r²SCAN+rVV10 on rev-vdW-DF2 geometries gives an ordered monolayer of the alkyne C20H38 (R-C≡CH → RCC* + ½ H2, R = octadecyl) on clean Au(111) (coverage 5.49 molecules nm⁻², 2 per surface cell) (remark: not checked against measurements; without the herringbone reconstruction) a reaction energy per molecule relative to the uncoated surface and gas-phase molecules (negative = favorable) of -1.35 eV and a work function of the bare surface of 5.28 eV.

CCSD(T)//PBE0-D3(BJ) predicts that the gas-phase reaction SiMe3(OMe) + HF → SiMe2F(OMe) + CH4 (remark: not checked against measurements; the barrier from the reactants' complex may be much higher) has a single-step enthalpy barrier at 298 K from separated reactants of 138.7 kJ/mol.

transition-state theory on PBEsol with r²SCAN+rVV10's prefactor gives a Cr adatom on Ir(111) (remark: the same calculation in r2SCAN+rVV10 missed its lab check on barriers) a k_hop per path along the easiest direction (T = 25 °C) of 1.4e+08 s⁻¹, a k_hop per path along the easiest direction (T = 100 °C) of 9.7e+08 s⁻¹, a k_hop per path along the easiest direction (T = 250 °C) of 9.2e+09 s⁻¹ and a k_hop per path along the easiest direction (T = 400 °C) of 3.2e+10 s⁻¹.

scalar-relativistic LDA gives a neutral Li atom interacting with a neutral Te atom in vacuum (state: lowest found, energy reference: free atoms) (remark: not checked against measurements) a V(r = 0.35 Å) of 908.3 eV, a V(r = 0.4 Å) of 651.3 eV, a V(r = 0.45 Å) of 483.8 eV, a V(r = 0.5 Å) of 368.6 eV, a V(r = 0.6 Å) of 221.2 eV and a V(r = 0.7 Å) of 134.5 eV.

r2SCAN gives a Zn atom (neighbours O at 1.97, 2.01, 2.02 and 2.03 Å; H at 1.74 Å; nearest metal Zn at 2.86 Å; 1.74 Å from the defect) at interstitial H (charge 0; as H on metal; nearest metals Zn at 1.7 Å, Zn at 1.8 Å, Zn at 2.5 Å, Zn at 2.8 Å and Zn at 2.8 Å) in amorphous In-Zn-O with In:Zn = 1:3 (remark: a learned potential made the glass; the structure isn't a minimum in HSE06; the isotropic part lacks core polarization; this form is never the stable one in HSE06) a ⁶⁷Zn isotropic hyperfine parameter A_iso of -47.4 MHz, a ⁶⁷Zn hyperfine tensor eigenvalue closest to zero of -32.0 MHz, a ⁶⁷Zn HFC tensor principal value of intermediate magnitude of -47.4 MHz and a largest-magnitude principal value of the ⁶⁷Zn hyperfine tensor of -62.9 MHz.

transition-state theory on rev-vdW-DF2//r²SCAN+rVV10 predicts that MoO2Br2 adsorbed on a full inhibitor layer of bis(dimethylamino)dimethylsilane (bound by SiMe2(NMe2)2 + H* → SiC4H12N* + C2H7N; 1.8 per nm²), less one molecule per cell, on amorphous Al2O3 surface bearing 7.2 OH groups per nm² (1.11 nm² periodic slab model) (remark: not checked against measurements; one patch of a glass that a learned potential made; the slab has a lower form; with estimated vibrations) has an activation energy for molecular desorption from the Arrhenius equation at 400 °C of 1.19 eV, a log10(k_des/s⁻¹) for molecular desorption at 250 °C of 7.0, a log10(k_des/s⁻¹) for molecular desorption at 400 °C of 9.6 and a log10(k_des/s⁻¹) for molecular desorption at 550 °C of 11.2.

ωB97M-V//ωB97X-D3(BJ) gives the GaF2 + NH2⁺ product channel in the gas-phase dissociation of GaF2(NH2)⁺ (remark: not checked against measurements) a fragmentation energy at 0 K of 4.49 eV.

RPBE predicts that the fcc Cu Σ25(710)[001] STGB (remark: the same calculation in r2SCAN missed its lab check; a lower structure may exist; may depend on the cell's size) has a grain boundary energy per unit area of 0.686 J m⁻².

ωB97M-V/C-PCM//B3LYP-D4 predicts that the aqueous Ge(OH)F2-OGe(OH)3 + HF2⁻ reaction (Ge–O cleavage, GeO2 cluster model) (explicit solvation by 3 further H2O, 1 mol dm⁻³ etchant, by an associative mechanism) (remark: this method missed its lab check) has a Gibbs free energy change for forming the third intermediate (adduct) from the isolated reactants at 25 °C of -58.7 kJ/mol, a Gibbs free energy change at 25 °C on going from the separated reactants to transition state 4 (breaking of the Ge-O bond) of -37.7 kJ/mol and a Gibbs free energy of the product complex relative to the separated reactants at 25 °C of -62.9 kJ/mol.

scalar-relativistic MP2 predicts that a neutral Be atom interacting with a neutral Na atom in vacuum (state: lowest found, energy reference: free atoms) (remark: not checked against measurements) has a V(r = 2 Å) of 1.246 eV, a V(r = 2.2 Å) of 0.571 eV, a V(r = 2.4 Å) of 0.207 eV and a V(r = 2.6 Å) of 0.038 eV.

rev-vdW-DF2 gives a single Ru-for-Al substitution in the terminating Al plane of RuAl(100) (remark: magnetic, but relaxed without spin) a Ru height above the topmost atoms of the clean surface of 0.17 Å, an off-site relaxation distance of ruthenium of 0.17 Å, a distance d(Ru–Ru) to the nearest Ru of 2.56 Å, a shortest d(Ru–Al) of 2.90 Å, a partial charge on Ru from Bader analysis of -0.35 e and a greatest distance moved by a host atom of 0.12 Å.

ωB97X-D3(BJ) gives gaseous SiEtF2⁺ (singlet, cation of: ethyldifluorosilicon) a Si–C distance (center to ligand) of 1.814 Å, a Si–F distance (center to ligand) of 1.542 Å, a ∠C–Si–F of 123 degrees and a bond angle ∠(F–Si–F) of 113 degrees.

HSE06 + Boltzmann transport with a constant relaxation time gives MgNi2Sn in Fm-3m (r2SCAN structure) (remark: the same calculation in r2SCAN missed its lab check on Hall coefficients for a constant mean free path) an ordinary low-field Hall coefficient RH at 295 K (negative for electrons) of 0.406 ×10⁻¹⁰ m³/C.

optB88-vdW//rev-vdW-DF2 gives the reaction BHOH* → BOH* + H* on Mo(321) (remark: not checked against measurements) a ΔrE for separately adsorbed species of -0.32 eV.

r2SCAN predicts that a Mg atom occupying a Hf lattice site in m-HfO2 (charge 0, C1 symmetry, local vibrational mode: the only one, mainly a stretch of O-O) (remark: its lab check passed, but had no case like this; may lie within the host's longitudinal optical band) has a harmonic vibrational wavenumber of 854 cm⁻¹, a harmonic wavenumber after ¹⁶O → ¹⁸O isotopic substitution of the defect's oxygen of 830 cm⁻¹ and a harmonic wavenumber after ¹⁶O → ¹⁸O isotope substitution at an O site 1.49 Å from the defect O atom of 831 cm⁻¹.

r²SCAN + T-matrix and Boltzmann transport gives Fe on C's site in 4H-SiC in P63mc (4H polytype, quasi-cubic (k) C site, charge +2, 2 unpaired electrons, Fe relaxed off the site, no free-carrier scattering, 1e20 defects/cm³) (remark: this method missed its lab check on dopants that give free carriers; the defect's scattering is probably a little low; leaves out scattering by the defect's spin or reorientation) an average inverse phonon lifetime due to defects at 2 THz of 0.56 ns⁻¹, an average inverse phonon lifetime due to defects at 3 THz of 5.8 ns⁻¹, an average inverse phonon lifetime due to defects at 4 THz of 200 ns⁻¹, an average inverse phonon lifetime due to defects at 6 THz of 110 ns⁻¹, an average inverse phonon lifetime due to defects at 8 THz of 170 ns⁻¹ and an average inverse phonon lifetime due to defects at 12 THz of 150 ns⁻¹.

PBEsol on r²SCAN geometries predicts that Al_i diffusion in Ta4N5 in I4/m, tetragonal (remark: not checked against measurements) has a migration barrier Em (∥ [001]) of 5.14 eV, an upper bound on the 3D migration barrier of 5.33 eV and a formation energy of the highest transition state for Al migration, referenced to bulk Al of 5.37 eV.

LAK gives Pd2PbBi in Cm, monoclinic (relaxed using the r2SCAN functional, c the shortest axis and b the longest) a ρλ product (constant mean free path, from the direction-averaged conductivity) of 20.1 ×10⁻¹⁶ Ω m².

r²SCAN-D4/SMD//B3LYP-D4 predicts that the Si(OH)-Si + HF2⁻ reaction in water (Si-Si dimer bond cleavage, H-capped nine-atom Si(100) cage model of silicon) (explicit solvation by 3 further H2O, 1 mol dm⁻³ etchant, by an associative mechanism) (remark: this method missed its lab check) has a largest free energy barrier at 25 °C measured from the reactants or any preceding minimum of 42.5 kJ/mol and a log10 of the per-bond transition state theory rate in s⁻¹ at 25 °C in 1 M etchant of 5.3.

PBE0-D3(BJ) on r²SCAN+rVV10 geometries gives the reaction Mg-O + H2O → Mg-OH + H-O of one molecule with one Mg-O bond in amorphous MgSiO3 (lowest found in a search over such bonds) (remark: barely checked against measurements; a learned potential made the glass; probably about 0.2 eV too low, to judge by coupled cluster on molecules; the search is unsure in glasses with a metal; the molecule may have easier ways to react; the attacked bond doesn't fully break) an ETS (vs. free gas + empty glass) of -0.75 eV.

rev-vdW-DF2 predicts that CH3C(CH)CH3(ads) on W(110) (remark: this method missed its lab check) has an energy of formation from CH4(g) and H2(g) of 1.83 eV.

r²SCAN with a full core hole gives an O atom (neighbours Ga at 1.84 Å (which has 4 O), Zn at 2.09 Å (4 O), In at 2.23 Å (6 O), In at 2.30 Å (6 O)) in a-In–Ga–Zn–O with cation ratio In:Ga:Zn = 2:1:2 (pristine, quenched model 4, 1 eV broadening, energies calibrated against the measured ZnO peak) (remark: not checked against measurements; a learned potential made the glass) an O K-edge XANES peak height (absolute cross section, peak 1 of 4) of 1.06 Mb, an absolute height of the 2nd of 4 peaks in the oxygen K-edge absorption spectrum of 0.80 Mb, an oxygen K-edge X-ray absorption cross section at peak 3 of 4 of 0.60 Mb and an O K-edge NEXAFS peak height (absolute cross section, 4th of 4 peaks) of 0.44 Mb.

RPBE//rev-vdW-DF2 predicts that Rh(C2H4)2(acac)* → Rh(C2H4)2* + acac* on Rh(111) (acac: acetylacetonate) (remark: it probably has a faster way to split; the reactant is unbound in this method, so this means little) has an Ea from the adsorbed reactant of 0.38 eV.

r2SCAN gives an Al atom occupying a Zr lattice site in HfZrO4 in Pc, monoclinic (polar orthorhombic phase, Hf and Zr in alternate (001) planes, charge -1, atom: Al with 6 O at 1.90 to 2.11 Å, part of the defect) an Al Bader charge q (ground state) of 2.52 e.

r²SCAN on r²SCAN+rVV10 geometries gives a surface Si atom (bonded to 2 F and 2 O; 1.3 Å below the surface's top heavy atom; one of 7 alike) of α-quartz SiO2(0001) with 9.7 F per nm² a ground-state QTAIM charge of Si of 3.26 e and a Bader charge on Si in the core-hole state, including the charge of the hole of 3.58 e.

r2SCAN gives an In atom (bonded to 5 O; to 6 O without the defect; 3.98 Å from the defect) at an O vacancy holding two H (charge 0; as two H on metals; the missing O was bonded to 3 In and 1 Zn; nearest metals In at 2.0 Å, In at 2.2 Å, In at 2.3 Å, Zn at 3.1 Å and Ga at 3.6 Å) in amorphous In-Ga-Zn oxide (In:Ga:Zn = 2:1:1) (remark: such values missed their lab check, which had only other elements; a learned potential made the glass) a nuclear quadrupole interaction constant C_Q(¹¹⁵In) of 417 MHz and an electric field gradient asymmetry parameter of 0.06.

HSE06 on r²SCAN+rVV10 geometries gives wz-GaN:Zn,Nb with 33.3% Zn and 16.7% Nb as percentages of all cation sites (zero stress, one Ga24Zn16Nb8N48 SQS supercell, best unconstrained minimum-energy path found for switching 48 f.u.) (remark: not checked against measurements) a polarization switching barrier of 46.8 meV per formula unit.

r2SCAN predicts that an O atom (bonded to 2 Ga; 2.62 Å from the defect) at interstitial H (charge +1; as a hydroxyl; nearest metals Zn at 2.5 Å, In at 2.8 Å, In at 2.8 Å, Ga at 3.0 Å and In at 3.1 Å) in a-InGaZnO4 (cooling rate 270 K/ps) (remark: such values missed their lab check; a learned potential made the glass) has an oxygen-17 quadrupolar coupling C_Q of 4.79 MHz and an electric field gradient asymmetry parameter of 0.86.

HSE06 on r²SCAN geometries (VASP) gives substitutional Si on the Ga site at the (111) intrinsic stacking fault in GaP in F-43m, cubic (net charge +1 e) (remark: not checked against measurements; uncertain by about 0.005 eV from the potential step across the fault) a dopant segregation energy at the site closest to the fault plane, taken from the side of the polar fault with the lower dopant energy, negative values meaning segregation is favored of 0.006 eV and a dopant segregation energy at the most favorable site near the fault, taken from the side of the polar fault with the lower dopant energy, negative values meaning segregation is favored of -0.012 eV.

LDA gives rutile TiO2 with 2 Ga for Ti and 1 O vacancy in 8 formula units (lowest arrangement found, (110) film clamped to the lattice of RuO2, space group P1) (remark: not checked against measurements; for one orientation of the dopants) an energy cost of straining the stress-free cell of 60.5 meV per formula unit, an average in-plane stress (tensile positive) of 2.8 GPa, an in-plane film strain due to the basal lattice mismatch (positive if tensile) of -2.62 % and an in-plane strain imposed via lattice parameter c (positive = tensile) of 4.46 %.

B3LYP-D4/C-PCM predicts that the aqueous cleavage of the Si-Br bond of SiH(SiH3)2-Br (a cluster model of silicon after a halogen's etch) by OH⁻ (3 further explicit waters, etchant at 1 mol/L, direct path with no adduct) (remark: this method missed its lab check; rough, as its top isn't a saddle) has a G(top) − G(bottom) at 25 °C for the two points that set the ωB97M-V barrier of 40.4 kJ/mol.

PBE0-D3(BJ)/SMD//B3LYP-D4 gives HF-assisted hydrolysis of the Si–O bond in the SiO2 cluster model SiF3-OSi(OH)3 in aqueous solution (explicit solvation by 3 further H2O, 1 mol dm⁻³ etchant, by an associative mechanism) (remark: this method missed its lab check) a Gibbs free energy of association of the separated reactants into the reactant complex at 25 °C of 17.7 kJ/mol, a Gibbs free energy of the first transition state (Si-O bond formation and H transfer) relative to the separated reactants at 25 °C of 28.8 kJ/mol, a free energy of intermediate 1 (adduct) at 25 °C with respect to the separated reactants of 16.8 kJ/mol, a second-intermediate free energy referenced to the free reactants (adduct, 25 °C) of 11.6 kJ/mol, a Gibbs free energy change for forming the third intermediate (adduct) from the isolated reactants at 25 °C of 31.6 kJ/mol and a Gibbs free energy change at 25 °C on going from the separated reactants to transition state 4 (breaking of the Si-O bond) of 38.8 kJ/mol.